Calculated properties

rev-vdW-DF2 run on Si(CH3)3 adsorbed on Al/Cu-terminated θ-CuAl2(101) finished: nearest-neighbour Si_ads–Cu_surf distance = 2.48 Å, nearest-neighbour Si_ads–Al_surf distance = 2.79 Å, longest C-Si bond length in the adsorbate = 1.91 Å